| Crystal | Symmetry | Theory | Result |
|---|---|---|---|
| RbYbBr3 | Pnma, no. 62 | DFT-PBE | calculated density 4.53 g/cm^3; ΔE vs. competing phases -9 meV per atom; cohesive energy of the solid 3.20 eV/atom |
| Ba18Dy7Ga5O36 | P-3, no. 147 | DFT-HSE06 | calculated density 6.99 g/cm^3; ΔE vs. competing phases 40 meV per atom |